Calculated properties

DFT-r2SCAN gives Gd2Co17 [R-3m] an unscreened intraband plasma energy of 3.61 eV, an energy of the lowest-lying plasmon of 9.08 eV, a plasmonic quality factor −ε_1/ε_2 at 633 nm of 0.08, a solar-weighted absorptance of an optically thick sample of 35 %, a light transmittance τ_v of a 10 nm layer of 19 % and a hyperbolic bandwidth of 0.00 eV. DFT-r2SCAN gives Hf2RhIrAs2 [Pm] an electron DOS effective mass of 0.084 m_0, a N_c at room temperature of 6.1e+17 per cm³, a spacing of the two lowest CBs of 0.99 eV, a hole effective mass of 0.40 m_0, a hole DOS effective mass of 1.3 m_0 and an effective density of states in the valence band at room temperature of 3.9e+19 per cm³. r2SCAN+U gives SrMnO3 [C2/m] a m_h* (∥ b) of 2.2 m_0, a hole effective mass along a direction 16° from [10−1] of 3.2 m_0 and a hole effective mass along a direction 21° from [101] of 10 m_0. DFT-r2SCAN gives PaCu2Sn [P63/mmc] a DOS(E_F) of 0.44 per eV per atom. DFT-r2SCAN predicts that NbV2Pd9 [P4/mmm] has a spontaneous magnetization of 0.24 T and a spin polarization of the density of states at the Fermi level of 81 %. r2SCAN+rVV10 shifted to the HSE06 gap gives Mg7SBr12 [R-3] a RI (long-wavelength limit) of 1.89, an electronic contribution to the dielectric constant of 3.58, a n at 589 nm of 1.93, a long-wavelength birefringence of 0.004, a Δn(589 nm) of 0.004 and an Abbe number V_d of 34. DFT-r2SCAN predicts that BiNb2O6 [C2/m] has a shear modulus of elasticity of 51.7 GPa, a modulus of elasticity of 136 GPa, a Poisson's ratio ν of 0.32, a calculated density of 6.37 g/cm3, a bulk modulus of 124 GPa and a universal anisotropy index A^U of 0.95. r2SCAN+rVV10 predicts that RbGaAl2Br8 [R-3] has a hole effective mass m_h* in the (001) plane of 2.5 m_0 and a hole mass parallel to the c-axis of 11 m_0. r2SCAN+U gives AgCu3Cr4O12 [Im-3] a bulk modulus K of 226 GPa. DFT-r2SCAN predicts that CuGaAlO4 [P4122] has a hole mass parallel to the c-axis of 22 m_0. DFT-r2SCAN gives CaMgCu [Cmcm] a C44 of 15.9 GPa, a C55 of 38.9 GPa and a C66 of 23.1 GPa. DFT-r2SCAN gives TaNb6In [Pm-3] a DOS(E_F) of 0.73 per eV per atom. r2SCAN+U+rVV10 gives NiHfBr6 [P-31c] an electron effective mass of 38.00 m_0. r2SCAN shifted to the HSE06 gap gives Li3Ga(BO3)2 [P-1] a RI (long-wavelength limit) of 1.61, an electronic contribution to the dielectric constant of 2.60, a n at 589 nm of 1.62, a long-wavelength birefringence of 0.076, a Δn(589 nm) of 0.079 and an Abbe number V_d of 68. DFT-r2SCAN gives NdNi2Al3 [P6/mmm] an occupation n_5d per Nd atom of 2.4, a centroid of the occupied Nd 5d PDOS (E_F = 0) of -2.16 eV, an occupation n_3d per Ni atom of 8.9, a centroid of the occupied Ni 3d PDOS (E_F = 0) of -1.84 eV, an occupation n_3p per Al atom of 2.3 and a centroid of the occupied Al 3p PDOS (E_F = 0) of -3.19 eV. r2SCAN+rVV10 gives C10H8I3N2Sb [P-1] a bulk modulus K of 16 GPa. DFT-r2SCAN gives Mg6Ir5In [Cmmm] a ratio of absorption cross-section to particle volume for a small sphere suspended in water at wavelengths of 400 to 700 nm of 22 μm²/μm³ and a ratio of absorption cross-section to particle volume for a small sphere suspended in water at wavelengths of 700 to 1350 nm of 3.9 μm²/μm³. r2SCAN+rVV10 predicts that Eu3InO [Pm-3m] has an average Bader volume per Eu atom of 22.1 Å3, an average Bader volume per In atom of 44.9 Å3 and an average Bader volume per O atom of 13.6 Å3. DFT-r2SCAN predicts that Pd3Ge2 [Cmcm] has a hyperbolic bandwidth of 0.00 eV and an average interband ε₂ between 800 and 2500 nm of 33. DFT-r2SCAN predicts that Ca2Ir4GeSi3 [P-4m2] has an unscreened plasma frequency of 4.05 eV, a root-mean-square Fermi velocity of 4.98 ×10⁵ m/s, a ρ_0λ product of 16.5 ×10⁻¹⁶ Ω m², a plasma frequency along the direction where it is lowest of 2.03 eV, a maximum Drude plasma frequency of 4.74 eV and a ρλ product along the best axis of 12.2 ×10⁻¹⁶ Ω m². DFT-r2SCAN gives GdTcSi [P4/nmm] a shortest Tc–Si bond length of 2.46 Å and a shortest Gd–Tc bond length of 2.95 Å. DFT-r2SCAN predicts that Ba2SnTaO6 [I4/m] has a N(E_F) with SOC of 0.21 per eV per atom. DFT-r2SCAN gives HfCu2Au8 [C2/m] an average interband ε₂ between 800 and 2500 nm of 48. DFT-r2SCAN predicts that Pd6Cu5Ag [Cmmm] has a shortest Pd–Cu bond length of 2.58 Å and a shortest Pd–Ag bond length of 2.71 Å.